1. WC-type ZrSe, neutral interstitial hydrogen (H_i), 54-atom supercell: HSE12s density of states within about 0.4 eV of the Fermi level 0.160 states/eV per atom
2. δ-AuSn in #194, tin-site titanium (Ti_Sn), x_Ti = 25%: DFT (r2SCAN) density of states within about 0.4 eV of the Fermi level 0.527 states/eV per atom
3. triclinic Sc3Pt7Si4 in #2, neutral silicon-on-platinum antisite defect (Si_Pt) (next to 4 Si), 28-atom supercell: r²SCAN+D3(BJ)-ATM density of states within about 0.4 eV of the Fermi level 0.417 states/eV per atom
4. tetragonal Ag9Ga2Sn in #123, neutral silver monovacancy (V_Ag) (site 2 of 4), 24-atom supercell: DFT (LDA) (remark: doubtful) density of states within about 0.4 eV of the Fermi level 0.353 states/eV per atom